Relaxed structures from a DFT study of Ge on Si's site at the threading edge (a-type) dislocation in SiC (P63mc)

They can include metastable forms and reference structures, such as a clean host or a free molecule. Learned potentials proposed many of the starting structures, and made any amorphous part.

The defect in the dipole's cell (C240GeSi239, charge -2), relaxed in r2SCAN:
480
Lattice="13.9724 -16.1839 0.0157 16.7774 16.1839 -0.0009 0 0 10.0766" pbc="T T T"
Si 3.007 -3.278 0.006
Si 8.901 -3.333 0.009
Si 11.852 -3.198 0.008
Si 18.037 -3.039 0.012
Si 24.569 -3.044 0.014
Si 21.308 -2.879 0.016
Si 9.944 -0.522 0.006
Si 16.02 -0.38 0.009
Si 26.504 -0.404 0.016
Si 23.36 -0.292 0.04
Si 4.052 2.111 0.009
Si 7.65 2.102 0.021
Si 22.564 2.516 0.017
Si 21.185 5.171 0.013
Si 19.652 7.709 0.004
Si 16.811 13.041 0.001
Si 13.744 13.078 -0.001
Si 4.804 -0.777 0.076
Si 7.108 -0.803 0.111
Si 19.145 -0.251 0.106
C 19.754 2.531 1.85
C 14.851 -13.966 1.898
C 10.43 -11.253 1.89
C 13.499 -11.275 1.897
C 16.632 -11.309 1.906
C 8.995 -8.601 1.885
C 12.037 -8.607 1.893
C 15.117 -8.588 1.899
C 18.235 -8.556 1.905
C 21.332 -8.528 1.908
C 7.481 -6.016 1.878
C 10.499 -5.966 1.888
C 13.526 -5.906 1.895
C 16.614 -5.842 1.898
C 19.76 -5.704 1.911
C 22.891 -5.725 1.907
C 5.955 -3.48 1.85
C 8.901 -3.366 1.885
C 3.022 -3.272 1.888
C 11.844 -3.226 1.896
C 14.875 -3.168 1.898
C 18.001 -3.052 1.903
C 24.623 -3.076 1.908
C 21.371 -2.851 1.902
C 7.284 -0.76 1.938
C 4.672 -0.688 1.925
C 1.84 -0.496 1.874
C 10.019 -0.544 1.885
C 12.947 -0.455 1.889
C 15.93 -0.396 1.887
C 26.565 -0.415 1.902
C 29.605 -0.447 1.897
C 23.532 -0.315 1.901
C 18.86 -0.136 1.923
C 4.112 2.096 1.895
C 7.506 2.06 1.903
C 10.771 2.218 1.892
C 28.524 2.25 1.892
C 13.871 2.3 1.88
C 25.508 2.308 1.882
C 16.835 2.405 1.856
C 22.587 2.459 1.877
C 5.821 4.821 1.891
C 8.975 4.893 1.899
C 12.099 4.979 1.889
C 15.154 5.038 1.88
C 24.189 5.015 1.882
C 18.164 5.09 1.877
C 21.184 5.115 1.882
C 22.722 7.637 1.88
C 10.465 7.683 1.891
C 13.562 7.7 1.886
C 16.613 7.709 1.883
C 19.652 7.68 1.88
C 21.199 10.207 1.876
C 18.178 10.322 1.884
C 12.056 10.388 1.888
C 15.14 10.372 1.885
C 16.821 13.026 1.887
C 13.77 13.059 1.888
Si 13.215 -14.862 2.526
Si 11.921 -12.164 2.524
Si 15.021 -12.182 2.522
Si 10.498 -9.497 2.524
Si 13.566 -9.494 2.525
Si 16.674 -9.486 2.524
Si 19.791 -9.496 2.524
Si 8.998 -6.868 2.524
Si 5.945 -6.833 2.523
Si 12.029 -6.839 2.524
Si 15.096 -6.782 2.524
Si 18.218 -6.692 2.526
Si 21.324 -6.651 2.528
Si 4.447 -4.26 2.516
Si 7.452 -4.302 2.516
Si 10.418 -4.214 2.522
Si 13.409 -4.118 2.525
Si 16.507 -4.027 2.528
Si 26.133 -4.005 2.534
Si 22.941 -3.864 2.544
Si 19.723 -3.787 2.539
Si 5.97 -1.78 2.511
Si 8.719 -1.619 2.521
Si 3.189 -1.511 2.533
Si 11.559 -1.437 2.521
Si 14.538 -1.374 2.52
Si 17.612 -1.257 2.532
Si 24.932 -1.3 2.538
Si 28.016 -1.348 2.531
Si 5.724 0.967 2.468
Si 9.288 1.182 2.504
Si 2.375 1.253 2.503
Si 12.438 1.321 2.512
Si 15.472 1.386 2.511
Si 23.944 1.445 2.521
Si 26.93 1.353 2.527
Si 18.381 1.543 2.499
Si 4.213 3.917 2.498
Si 7.422 3.9 2.498
Si 10.592 4.023 2.508
Si 13.682 4.088 2.512
Si 25.647 4.066 2.522
Si 16.697 4.151 2.511
Si 19.691 4.232 2.524
Si 22.648 4.178 2.531
Si 8.926 6.735 2.513
Si 24.228 6.745 2.523
Si 12.032 6.783 2.515
Si 15.099 6.805 2.516
Si 18.131 6.82 2.52
Si 21.181 6.822 2.525
Si 19.665 9.4 2.522
Si 10.47 9.513 2.516
Si 13.584 9.484 2.517
Si 16.64 9.461 2.519
Si 15.257 12.143 2.518
Si 18.267 12.07 2.521
Si 17.068 14.801 2.516
Si 21.794 -0.956 2.608
Si 21.125 1.502 2.585
C 5.955 -1.867 4.328
C 13.261 -14.867 4.426
C 11.942 -12.172 4.42
C 15.038 -12.187 4.423
C 10.506 -9.506 4.416
C 13.573 -9.502 4.421
C 16.678 -9.491 4.427
C 19.792 -9.515 4.433
C 9.001 -6.877 4.407
C 12.026 -6.852 4.416
C 5.944 -6.836 4.404
C 15.088 -6.794 4.425
C 18.216 -6.708 4.433
C 21.325 -6.676 4.436
C 4.442 -4.285 4.388
C 7.454 -4.33 4.393
C 10.413 -4.241 4.406
C 13.384 -4.135 4.419
C 16.481 -4.048 4.431
C 26.164 -4.014 4.435
C 19.725 -3.812 4.443
C 8.75 -1.698 4.401
C 3.233 -1.531 4.407
C 11.522 -1.465 4.416
C 14.497 -1.394 4.416
C 28.063 -1.358 4.426
C 17.54 -1.303 4.404
C 24.974 -1.306 4.43
C 21.903 -1.236 4.402
C 5.657 1.052 4.414
C 9.256 1.178 4.421
C 2.41 1.257 4.415
C 12.377 1.309 4.417
C 26.974 1.346 4.422
C 15.403 1.37 4.412
C 23.969 1.42 4.411
C 18.304 1.614 4.37
C 21.087 1.673 4.384
C 4.215 3.925 4.409
C 7.411 3.872 4.413
C 10.575 4.009 4.413
C 13.657 4.073 4.412
C 25.663 4.055 4.416
C 16.666 4.158 4.408
C 22.666 4.201 4.408
C 19.658 4.296 4.4
C 8.921 6.715 4.417
C 12.029 6.767 4.415
C 15.091 6.803 4.411
C 18.116 6.838 4.404
C 21.18 6.835 4.402
C 24.236 6.75 4.409
C 19.662 9.397 4.4
C 10.486 9.483 4.421
C 13.594 9.477 4.414
C 16.644 9.464 4.407
C 15.284 12.136 4.411
C 18.286 12.064 4.401
C 17.118 14.787 4.412
C 22.981 -3.948 4.452
Ge 19.125 -0.145 4.903
Si 14.876 -13.972 5.046
Si 10.435 -11.269 5.044
Si 13.508 -11.284 5.043
Si 16.636 -11.312 5.038
Si 8.996 -8.611 5.044
Si 12.038 -8.618 5.043
Si 15.117 -8.593 5.042
Si 18.237 -8.561 5.043
Si 21.332 -8.536 5.045
Si 7.478 -6.036 5.043
Si 10.495 -5.983 5.044
Si 13.518 -5.914 5.043
Si 16.608 -5.844 5.045
Si 22.91 -5.755 5.048
Si 19.761 -5.706 5.04
Si 5.952 -3.525 5.047
Si 8.894 -3.423 5.048
Si 3.046 -3.287 5.035
Si 11.821 -3.241 5.042
Si 14.851 -3.169 5.04
Si 24.64 -3.074 5.049
Si 17.981 -3.033 5.044
Si 21.431 -2.896 5.049
Si 4.789 -0.703 5.001
Si 12.907 -0.472 5.044
Si 15.933 -0.405 5.035
Si 26.59 -0.426 5.046
Si 23.466 -0.339 5.026
Si 7.501 2.019 5.037
Si 4.108 2.111 5.019
Si 10.753 2.209 5.036
Si 28.545 2.236 5.046
Si 13.846 2.276 5.038
Si 25.505 2.28 5.047
Si 16.81 2.385 5.043
Si 22.563 2.434 5.027
Si 19.706 2.557 5.026
Si 5.82 4.811 5.028
Si 8.969 4.871 5.025
Si 12.094 4.962 5.031
Si 15.145 5.025 5.035
Si 24.191 5.006 5.044
Si 18.142 5.096 5.037
Si 21.176 5.103 5.032
Si 22.718 7.627 5.041
Si 10.471 7.665 5.031
Si 13.563 7.691 5.035
Si 16.61 7.708 5.037
Si 19.649 7.671 5.038
Si 21.196 10.192 5.04
Si 18.186 10.315 5.036
Si 12.067 10.384 5.036
Si 15.15 10.369 5.036
Si 16.85 13.018 5.036
Si 13.798 13.056 5.034
Si 7.266 -1.021 5.097
Si 9.961 -0.562 5.062
Si 1.913 -0.506 5.056
Si 29.654 -0.456 5.053
C 14.867 -13.967 6.94
C 13.504 -11.271 6.933
C 16.629 -11.305 6.934
C 10.439 -11.25 6.931
C 9.005 -8.583 6.925
C 12.039 -8.598 6.931
C 15.116 -8.586 6.936
C 18.235 -8.57 6.942
C 21.333 -8.541 6.944
C 7.484 -6.002 6.918
C 10.494 -5.948 6.926
C 13.52 -5.898 6.933
C 16.612 -5.846 6.942
C 19.753 -5.731 6.944
C 5.952 -3.502 6.908
C 8.869 -3.351 6.915
C 3.04 -3.283 6.905
C 11.813 -3.218 6.926
C 14.858 -3.163 6.933
C 18 -3.066 6.946
C 24.603 -3.062 6.949
C 5.13 -0.786 6.875
C 6.77 -0.809 6.889
C 2.037 -0.51 6.938
C 9.803 -0.547 6.94
C 12.867 -0.464 6.931
C 29.682 -0.451 6.941
C 15.907 -0.411 6.923
C 26.605 -0.419 6.937
C 18.945 -0.318 6.924
C 23.556 -0.336 6.916
C 4.108 2.115 6.924
C 7.584 2.092 6.934
C 10.792 2.231 6.932
C 28.543 2.246 6.935
C 13.87 2.294 6.928
C 25.519 2.3 6.933
C 16.861 2.36 6.928
C 22.628 2.539 6.898
C 19.735 2.575 6.904
C 5.83 4.801 6.93
C 8.993 4.904 6.921
C 12.107 4.986 6.924
C 15.161 5.032 6.923
C 24.207 5.05 6.923
C 18.155 5.114 6.917
C 21.181 5.166 6.904
C 10.469 7.685 6.928
C 13.566 7.705 6.926
C 16.612 7.724 6.921
C 19.647 7.704 6.914
C 22.724 7.664 6.918
C 21.196 10.218 6.914
C 18.182 10.333 6.916
C 12.055 10.398 6.93
C 15.146 10.384 6.924
C 16.848 13.031 6.92
C 13.782 13.066 6.925
C 22.883 -5.733 6.952
C 21.319 -2.869 6.961
Si 4.577 -2.496 7.546
Si 17.325 0.578 7.547
Si 13.354 -13.05 7.566
Si 16.522 -13.108 7.567
Si 11.987 -10.371 7.564
Si 15.081 -10.387 7.563
Si 18.229 -10.423 7.564
Si 8.959 -10.321 7.566
Si 7.487 -7.72 7.564
Si 10.519 -7.706 7.564
Si 13.566 -7.688 7.563
Si 16.662 -7.663 7.564
Si 19.777 -7.594 7.564
Si 22.877 -7.576 7.57
Si 5.955 -5.187 7.564
Si 8.961 -5.098 7.568
Si 11.967 -5.003 7.562
Si 15.024 -4.959 7.562
Si 18.135 -4.872 7.562
Si 24.488 -4.858 7.569
Si 21.314 -4.752 7.569
Si 7.341 -2.547 7.569
Si 10.246 -2.329 7.563
Si 13.259 -2.253 7.56
Si 16.334 -2.19 7.559
Si 26.252 -2.19 7.568
Si 23.071 -2.074 7.572
Si 19.507 -2.042 7.568
Si 3.756 0.34 7.565
Si 8.088 0.338 7.584
Si 0.56 0.445 7.559
Si 11.236 0.453 7.566
Si 14.304 0.512 7.559
Si 25.153 0.533 7.565
Si 28.207 0.477 7.569
Si 22.325 0.84 7.552
Si 20.11 0.886 7.565
Si 5.84 2.932 7.566
Si 9.127 3.096 7.555
Si 12.282 3.193 7.556
Si 15.324 3.25 7.559
Si 27.067 3.168 7.566
Si 24.119 3.313 7.563
Si 18.252 3.376 7.562
Si 21.189 3.463 7.553
Si 7.389 5.784 7.551
Si 10.522 5.866 7.552
Si 13.616 5.916 7.555
Si 22.711 5.945 7.563
Si 16.643 5.967 7.558
Si 19.658 5.981 7.56
Si 21.188 8.502 7.56
Si 12.021 8.6 7.554
Si 15.098 8.611 7.556
Si 18.142 8.586 7.557
Si 19.727 11.154 7.556
Si 13.633 11.287 7.555
Si 16.703 11.26 7.555
Si 18.422 13.899 7.555
Si 15.379 13.959 7.553
C 8.951 -10.313 9.449
C 7.49 -7.701 9.444
C 5.96 -5.155 9.435
C 4.521 -2.481 9.429
C 7.397 -2.505 9.436
C 3.568 0.369 9.434
C 8.279 0.377 9.441
C 11.336 0.477 9.448
C 14.38 0.534 9.449
C 17.436 0.611 9.439
C 22.045 0.843 9.449
C 15.357 3.276 9.439
C 24.095 3.319 9.437
C 18.296 3.385 9.428
C 21.203 3.515 9.42
C 13.626 5.931 9.449
C 16.656 5.976 9.444
C 19.664 6.004 9.439
C 22.718 5.967 9.44
C 21.194 8.518 9.442
C 15.096 8.619 9.449
C 18.14 8.596 9.445
C 19.714 11.162 9.446
C 16.688 11.271 9.45
C 18.375 13.912 9.446
C 15.336 13.967 9.449
C 14.439 -15.725 9.458
C 16.495 -13.099 9.47
C 13.323 -13.038 9.461
C 11.977 -10.361 9.457
C 15.072 -10.381 9.465
C 18.228 -10.426 9.471
C 10.521 -7.697 9.453
C 13.567 -7.679 9.46
C 16.664 -7.661 9.466
C 19.775 -7.592 9.472
C 22.876 -7.574 9.474
C 8.977 -5.08 9.45
C 11.981 -4.987 9.458
C 15.038 -4.949 9.461
C 18.145 -4.87 9.466
C 24.477 -4.854 9.47
C 21.312 -4.761 9.477
C 10.293 -2.305 9.453
C 13.304 -2.237 9.458
C 16.378 -2.181 9.463
C 26.212 -2.185 9.469
C 19.567 -2.056 9.496
C 23.03 -2.08 9.477
C 28.134 0.489 9.461
C 25.045 0.552 9.459
C 20.412 0.875 9.452
C 5.843 2.89 9.464
C 9.155 3.113 9.463
C 12.315 3.213 9.453
C 27.04 3.184 9.451
C 7.388 5.783 9.458
C 10.529 5.878 9.457
C 12.018 8.608 9.453
C 13.618 11.294 9.451
Si 14.817 -13.961 10.085
Si 13.484 -11.264 10.083
Si 16.614 -11.299 10.085
Si 10.417 -11.242 10.082
Si 8.995 -8.579 10.083
Si 12.035 -8.591 10.082
Si 15.114 -8.576 10.082
Si 18.235 -8.56 10.082
Si 21.332 -8.528 10.086
Si 7.483 -5.983 10.082
Si 10.503 -5.941 10.082
Si 13.533 -5.883 10.081
Si 16.626 -5.828 10.08
Si 19.754 -5.722 10.088
Si 22.876 -5.718 10.087
Si 5.952 -3.439 10.065
Si 14.899 -3.14 10.084
Si 1.906 -0.499 10.068
Si 12.961 -0.442 10.081
Si 29.598 -0.442 10.088
Si 10.851 2.245 10.077
Si 13.936 2.308 10.072
Si 25.463 2.311 10.081
Si 28.491 2.254 10.083
Si 16.931 2.372 10.064
Si 19.82 2.55 10.081
Si 5.831 4.804 10.068
Si 9.009 4.92 10.075
Si 12.129 4.998 10.073
Si 15.185 5.04 10.072
Si 24.183 5.04 10.084
Si 18.186 5.104 10.079
Si 10.473 7.697 10.072
Si 13.569 7.713 10.073
Si 16.619 7.721 10.077
Si 22.726 7.669 10.081
Si 21.2 10.235 10.079
Si 18.172 10.334 10.078
Si 12.042 10.41 10.072
Si 15.134 10.389 10.075

The defect in the dipole's cell (C240GeSi239, charge +2, net moment 2 μB), relaxed in r2SCAN:
480
Lattice="13.9724 -16.1839 0.0157 16.7774 16.1839 -0.0009 0 0 10.0766" pbc="T T T"
Si 3.009 -3.262 0.003
Si 11.862 -3.206 0.007
Si 9.962 -0.533 0.005
Si 12.973 -0.452 0.006
Si 16.028 -0.392 0.012
Si 19.172 -0.267 0.048
Si 7.634 2.069 0.015
Si 10.852 2.237 0.003
Si 9.001 4.902 0.003
Si 12.127 4.996 0.002
Si 4.819 -0.754 0.059
C 5.969 -3.462 1.841
C 7.388 -1.004 1.788
C 19.726 2.584 1.849
C 14.818 -13.956 1.899
C 13.487 -11.271 1.896
C 16.61 -11.297 1.908
C 10.425 -11.247 1.886
C 8.998 -8.593 1.879
C 12.038 -8.608 1.89
C 15.112 -8.585 1.9
C 18.231 -8.572 1.908
C 21.329 -8.548 1.911
C 7.484 -6.011 1.87
C 10.513 -5.978 1.881
C 13.533 -5.906 1.895
C 16.619 -5.851 1.901
C 22.889 -5.752 1.907
C 19.754 -5.74 1.913
C 8.936 -3.412 1.869
C 3.037 -3.237 1.886
C 11.865 -3.227 1.896
C 14.895 -3.169 1.9
C 18.02 -3.069 1.905
C 24.598 -3.072 1.904
C 21.343 -2.978 1.877
C 4.727 -0.619 1.93
C 1.849 -0.481 1.873
C 10.059 -0.541 1.896
C 12.992 -0.459 1.892
C 16.003 -0.395 1.901
C 26.519 -0.409 1.899
C 29.589 -0.441 1.897
C 23.45 -0.265 1.883
C 18.985 -0.165 1.89
C 7.472 1.954 1.904
C 4.032 2.144 1.892
C 10.781 2.211 1.895
C 13.887 2.297 1.888
C 25.494 2.318 1.878
C 28.504 2.254 1.89
C 16.863 2.392 1.87
C 22.608 2.509 1.852
C 5.811 4.798 1.897
C 8.961 4.854 1.904
C 12.099 4.971 1.895
C 15.158 5.037 1.885
C 24.198 5.037 1.873
C 18.152 5.115 1.875
C 21.178 5.139 1.878
C 10.461 7.664 1.895
C 13.56 7.699 1.889
C 16.61 7.725 1.883
C 19.65 7.7 1.877
C 22.721 7.651 1.874
C 21.204 10.226 1.87
C 18.181 10.343 1.882
C 12.049 10.388 1.888
C 15.136 10.382 1.885
C 16.819 13.038 1.885
C 13.758 13.064 1.887
Si 13.194 -14.856 2.528
Si 11.913 -12.159 2.524
Si 15.002 -12.175 2.526
Si 10.499 -9.49 2.522
Si 13.562 -9.494 2.526
Si 16.661 -9.485 2.528
Si 19.787 -9.513 2.53
Si 9.003 -6.862 2.519
Si 5.946 -6.819 2.518
Si 12.037 -6.847 2.523
Si 15.094 -6.788 2.526
Si 18.211 -6.722 2.529
Si 21.323 -6.684 2.532
Si 7.463 -4.303 2.511
Si 4.45 -4.242 2.511
Si 10.451 -4.241 2.519
Si 13.422 -4.124 2.525
Si 16.51 -4.046 2.527
Si 26.13 -4.004 2.533
Si 19.71 -3.873 2.535
Si 22.952 -3.92 2.533
Si 5.978 -1.766 2.517
Si 8.825 -1.697 2.522
Si 3.212 -1.474 2.537
Si 11.601 -1.443 2.528
Si 14.578 -1.384 2.519
Si 17.677 -1.286 2.512
Si 24.888 -1.299 2.536
Si 27.995 -1.346 2.531
Si 5.508 1.095 2.51
Si 9.32 1.167 2.522
Si 2.324 1.274 2.512
Si 12.45 1.315 2.518
Si 15.479 1.388 2.515
Si 26.92 1.362 2.525
Si 18.405 1.529 2.497
Si 23.944 1.47 2.525
Si 4.176 3.947 2.509
Si 7.402 3.86 2.512
Si 10.592 4.014 2.515
Si 13.682 4.091 2.518
Si 25.651 4.082 2.52
Si 16.699 4.163 2.513
Si 22.665 4.249 2.526
Si 19.672 4.302 2.524
Si 8.919 6.711 2.519
Si 12.033 6.778 2.519
Si 15.1 6.815 2.519
Si 24.233 6.77 2.519
Si 18.126 6.851 2.52
Si 21.179 6.854 2.521
Si 19.665 9.424 2.519
Si 10.474 9.494 2.517
Si 13.584 9.487 2.518
Si 16.64 9.481 2.519
Si 18.273 12.094 2.52
Si 15.255 12.152 2.518
Si 17.064 14.809 2.516
Ge 21.63 -1.086 2.57
Si 21.143 1.849 2.641
C 5.974 -1.835 4.323
C 13.249 -14.863 4.426
C 11.937 -12.168 4.419
C 15.027 -12.182 4.425
C 10.505 -9.5 4.413
C 13.571 -9.5 4.421
C 16.67 -9.49 4.43
C 19.789 -9.526 4.438
C 9.004 -6.87 4.402
C 12.033 -6.854 4.414
C 5.943 -6.827 4.398
C 15.091 -6.794 4.426
C 18.214 -6.722 4.436
C 21.324 -6.691 4.439
C 4.447 -4.267 4.38
C 7.46 -4.323 4.385
C 10.433 -4.25 4.399
C 13.398 -4.138 4.42
C 16.494 -4.05 4.432
C 26.156 -4.013 4.434
C 22.965 -3.927 4.446
C 19.724 -3.838 4.445
C 8.78 -1.715 4.394
C 3.25 -1.506 4.409
C 11.542 -1.473 4.417
C 14.51 -1.408 4.415
C 28.055 -1.357 4.423
C 17.603 -1.321 4.401
C 24.964 -1.307 4.422
C 5.591 1.091 4.428
C 9.262 1.167 4.43
C 2.388 1.271 4.419
C 12.387 1.304 4.423
C 26.971 1.349 4.418
C 15.413 1.377 4.418
C 23.984 1.433 4.408
C 18.318 1.558 4.403
C 21.147 1.653 4.387
C 4.195 3.937 4.417
C 7.401 3.853 4.42
C 10.576 4.001 4.419
C 13.66 4.075 4.418
C 25.663 4.065 4.413
C 16.677 4.155 4.411
C 22.671 4.218 4.402
C 19.663 4.264 4.402
C 8.918 6.701 4.421
C 12.028 6.767 4.419
C 15.095 6.804 4.413
C 18.123 6.837 4.403
C 21.175 6.839 4.398
C 24.235 6.763 4.403
C 19.664 9.41 4.396
C 10.478 9.486 4.422
C 13.592 9.478 4.415
C 16.648 9.47 4.406
C 15.282 12.141 4.41
C 18.291 12.079 4.399
C 17.118 14.795 4.411
C 21.917 -1.231 4.46
Si 10.439 -11.258 5.044
Si 13.502 -11.28 5.045
Si 16.619 -11.305 5.045
Si 9 -8.602 5.041
Si 12.04 -8.618 5.043
Si 15.113 -8.594 5.046
Si 18.231 -8.578 5.049
Si 7.48 -6.032 5.037
Si 10.504 -5.99 5.042
Si 13.522 -5.921 5.045
Si 16.609 -5.861 5.049
Si 19.758 -5.749 5.049
Si 5.957 -3.516 5.036
Si 8.915 -3.444 5.043
Si 3.05 -3.268 5.032
Si 11.834 -3.251 5.044
Si 14.859 -3.187 5.047
Si 4.801 -0.671 5.009
Si 26.598 -0.418 5.045
Si 23.517 -0.311 5.038
Si 7.481 2.015 5.048
Si 4.066 2.135 5.041
Si 10.751 2.208 5.048
Si 28.544 2.243 5.047
Si 13.836 2.29 5.048
Si 25.527 2.297 5.048
Si 19.736 2.533 5.049
Si 22.614 2.469 5.039
Si 5.807 4.804 5.036
Si 8.965 4.858 5.032
Si 12.089 4.964 5.038
Si 15.142 5.033 5.041
Si 24.203 5.028 5.043
Si 18.149 5.104 5.044
Si 21.178 5.117 5.034
Si 22.718 7.638 5.038
Si 10.466 7.659 5.036
Si 13.562 7.694 5.038
Si 16.612 7.716 5.038
Si 19.649 7.688 5.037
Si 21.198 10.207 5.036
Si 18.188 10.33 5.035
Si 12.066 10.381 5.037
Si 15.151 10.374 5.037
Si 16.85 13.027 5.036
Si 13.798 13.058 5.035
Si 14.857 -13.964 5.05
Si 21.329 -8.557 5.051
Si 22.901 -5.767 5.053
Si 17.999 -3.087 5.056
Si 24.644 -3.076 5.053
Si 21.4 -2.952 5.088
Si 7.306 -1.074 5.127
Si 9.98 -0.566 5.064
Si 1.912 -0.495 5.056
Si 12.906 -0.471 5.053
Si 15.861 -0.378 5.057
Si 29.653 -0.45 5.053
Si 18.633 -0.07 5.137
Si 16.796 2.411 5.058
C 14.855 -13.963 6.943
C 13.498 -11.27 6.934
C 16.618 -11.304 6.939
C 10.436 -11.245 6.928
C 9.004 -8.577 6.92
C 12.039 -8.598 6.929
C 15.113 -8.586 6.938
C 18.231 -8.581 6.947
C 21.33 -8.555 6.949
C 7.485 -5.998 6.91
C 10.5 -5.951 6.921
C 13.524 -5.899 6.934
C 16.614 -5.853 6.944
C 19.75 -5.749 6.947
C 5.951 -3.498 6.893
C 8.884 -3.36 6.903
C 3.044 -3.27 6.902
C 11.823 -3.223 6.927
C 14.866 -3.167 6.936
C 18.005 -3.076 6.947
C 24.595 -3.064 6.948
C 5.143 -0.777 6.876
C 6.782 -0.81 6.89
C 9.815 -0.555 6.935
C 2.037 -0.503 6.939
C 12.875 -0.468 6.936
C 15.912 -0.41 6.934
C 26.598 -0.418 6.934
C 29.677 -0.449 6.94
C 18.942 -0.311 6.906
C 23.552 -0.333 6.914
C 4.09 2.123 6.937
C 7.58 2.083 6.939
C 10.794 2.225 6.942
C 28.536 2.249 6.935
C 13.875 2.294 6.937
C 25.517 2.306 6.93
C 16.864 2.369 6.937
C 19.741 2.578 6.905
C 22.63 2.551 6.896
C 5.824 4.792 6.936
C 8.989 4.893 6.927
C 12.107 4.983 6.93
C 15.163 5.036 6.928
C 18.157 5.121 6.919
C 24.205 5.06 6.919
C 21.179 5.176 6.9
C 10.466 7.679 6.932
C 13.564 7.706 6.928
C 16.613 7.73 6.921
C 19.645 7.715 6.912
C 22.721 7.674 6.912
C 21.195 10.228 6.908
C 18.182 10.345 6.914
C 12.051 10.397 6.931
C 15.144 10.388 6.924
C 16.847 13.038 6.918
C 13.777 13.068 6.924
C 22.878 -5.739 6.952
C 21.305 -2.883 6.976
Si 7.352 -2.571 7.546
Si 4.582 -2.485 7.542
Si 22.334 0.852 7.54
Si 21.196 3.485 7.549
Si 16.502 -13.103 7.573
Si 13.346 -13.046 7.568
Si 11.986 -10.368 7.564
Si 15.073 -10.387 7.566
Si 18.22 -10.433 7.569
Si 8.963 -10.311 7.562
Si 7.488 -7.713 7.558
Si 10.523 -7.707 7.562
Si 13.565 -7.691 7.564
Si 16.658 -7.675 7.567
Si 19.773 -7.619 7.569
Si 22.874 -7.593 7.572
Si 5.956 -5.183 7.555
Si 8.968 -5.108 7.56
Si 11.972 -5.01 7.562
Si 15.026 -4.97 7.565
Si 18.134 -4.897 7.567
Si 24.487 -4.865 7.569
Si 21.309 -4.79 7.574
Si 10.256 -2.337 7.56
Si 13.263 -2.261 7.563
Si 16.334 -2.205 7.566
Si 26.254 -2.19 7.567
Si 19.515 -2.085 7.562
Si 23.075 -2.08 7.572
Si 3.751 0.347 7.564
Si 8.109 0.337 7.568
Si 0.555 0.45 7.559
Si 11.24 0.45 7.571
Si 14.291 0.518 7.574
Si 25.161 0.542 7.565
Si 28.206 0.481 7.569
Si 17.279 0.614 7.59
Si 20.12 0.9 7.551
Si 5.826 2.926 7.572
Si 9.12 3.089 7.563
Si 12.277 3.195 7.565
Si 27.07 3.176 7.565
Si 15.315 3.266 7.571
Si 24.13 3.33 7.558
Si 18.253 3.395 7.564
Si 7.383 5.769 7.557
Si 10.516 5.859 7.558
Si 13.611 5.922 7.56
Si 16.64 5.981 7.561
Si 19.658 6.001 7.559
Si 22.714 5.961 7.559
Si 21.187 8.515 7.556
Si 12.018 8.597 7.557
Si 15.095 8.618 7.557
Si 18.141 8.601 7.556
Si 19.727 11.167 7.553
Si 13.631 11.288 7.555
Si 16.701 11.268 7.554
Si 18.421 13.907 7.553
Si 15.378 13.963 7.553
C 8.951 -10.306 9.443
C 7.49 -7.697 9.438
C 10.524 -7.698 9.448
C 5.961 -5.151 9.428
C 8.986 -5.089 9.44
C 4.528 -2.466 9.431
C 7.41 -2.54 9.399
C 3.567 0.376 9.435
C 8.305 0.367 9.421
C 20.409 0.892 9.434
C 22.04 0.863 9.429
C 27.031 3.188 9.45
C 24.096 3.332 9.429
C 18.295 3.393 9.429
C 21.198 3.532 9.416
C 16.653 5.984 9.445
C 19.661 6.017 9.438
C 22.716 5.978 9.436
C 21.192 8.528 9.437
C 15.093 8.624 9.45
C 18.137 8.609 9.444
C 19.715 11.177 9.444
C 16.685 11.279 9.448
C 18.373 13.921 9.445
C 15.329 13.971 9.448
C 14.431 -15.721 9.46
C 16.474 -13.093 9.473
C 13.308 -13.035 9.461
C 11.972 -10.359 9.455
C 15.063 -10.379 9.466
C 18.222 -10.436 9.476
C 13.567 -7.678 9.46
C 16.664 -7.667 9.469
C 19.772 -7.608 9.476
C 22.873 -7.587 9.476
C 11.987 -4.989 9.457
C 15.044 -4.953 9.463
C 18.148 -4.879 9.47
C 24.47 -4.858 9.47
C 21.309 -4.786 9.474
C 10.304 -2.31 9.452
C 13.316 -2.241 9.46
C 16.388 -2.184 9.466
C 26.202 -2.184 9.467
C 19.572 -2.064 9.479
C 23.016 -2.082 9.476
C 11.353 0.47 9.453
C 14.399 0.53 9.46
C 28.12 0.49 9.461
C 17.452 0.608 9.46
C 25.029 0.555 9.457
C 5.832 2.876 9.471
C 9.148 3.093 9.474
C 12.319 3.207 9.461
C 15.364 3.276 9.451
C 7.384 5.768 9.464
C 10.524 5.864 9.463
C 13.625 5.929 9.454
C 12.014 8.603 9.456
C 13.612 11.296 9.451
Si 14.798 -13.958 10.086
Si 13.475 -11.262 10.084
Si 16.599 -11.296 10.087
Si 10.416 -11.235 10.08
Si 8.997 -8.571 10.078
Si 12.034 -8.592 10.081
Si 15.107 -8.579 10.084
Si 18.23 -8.576 10.086
Si 21.33 -8.546 10.088
Si 7.485 -5.98 10.074
Si 10.51 -5.948 10.077
Si 13.535 -5.889 10.082
Si 16.624 -5.843 10.083
Si 19.751 -5.751 10.088
Si 22.881 -5.741 10.084
Si 5.954 -3.439 10.052
Si 8.917 -3.351 10.069
Si 14.903 -3.153 10.083
Si 18.038 -3.059 10.081
Si 24.569 -3.051 10.083
Si 21.313 -2.925 10.062
Si 7.119 -0.835 10.076
Si 1.9 -0.492 10.065
Si 26.495 -0.404 10.086
Si 29.589 -0.439 10.087
Si 23.344 -0.284 10.086
Si 4.025 2.124 10.073
Si 13.936 2.309 10.08
Si 25.463 2.32 10.075
Si 28.482 2.257 10.082
Si 16.932 2.385 10.072
Si 22.569 2.542 10.057
Si 19.817 2.571 10.058
Si 5.823 4.793 10.072
Si 15.184 5.051 10.077
Si 18.182 5.127 10.074
Si 24.187 5.059 10.073
Si 21.184 5.198 10.082
Si 10.472 7.685 10.075
Si 13.568 7.716 10.075
Si 16.617 7.737 10.076
Si 19.649 7.73 10.077
Si 22.725 7.685 10.076
Si 21.199 10.247 10.073
Si 12.042 10.406 10.072
Si 15.132 10.396 10.074
Si 18.171 10.351 10.076
Si 16.808 13.048 10.075
Si 13.741 13.079 10.072
